Calculated properties

* MgPSe3 (#148), nanosheet, 3-layer: r²SCAN+D3(BJ) (remark: doubtful: two programs disagree under rVV10) me* 0.41 m₀
* Hf2RuPdBi2 (I-42d): HISS+SOC me* 0.25 m₀
* In4CdP4Se (#160): DFT (PBEsol) me* 0.04 m₀
* cadmium metastannate (CdSnO3) (#11): DFT (r2SCAN) me* 0.23 m₀
* SnGeS2Se2 (#8): PBEsol+D3(BJ) (remark: doubtful: differences from other cells or methods may come from unequal k-meshes, smearings or other settings) me* 0.37 m₀
* SnCs2Cl2At2 (#139): r²SCAN+D3(BJ)-ATM me* 0.28 m₀
* Sb2S2Te (#160), nanosheet, 2-layer: HISS me* 0.20 m₀
* NaLi2Ca6N3Te3 (C2/m): DFT (PBEsol) (remark: doubtful: the gap is so narrow that the bands may be inverted) me* 0.28 m₀